Calculated properties

When a (100)-oriented surface of Cs2OsCl5Br (space group #107) (14.6 Å film) is calculated with HSE12s, the net magnetization is 0.2 μB/atom.

When Sc3Au3Zn2Sn (space group #38) is calculated with PET-MAD-S 1.6 (machine-learned potential), the formation energy per atom is -0.7 eV atom⁻¹.

We ran HISS on substitutional Ge (Ge_Bi) in alpha-Bi (1 in 32) (remark: doubtful) and found that its DOS near E_F (about ±0.4 eV) is 0.162 states/eV per atom.

We ran DFT-r2SCAN on a (110)-oriented surface of MgAg2In (space group #225) (4.7 Å film) and found that its surface energy σ is 0.7 J m⁻².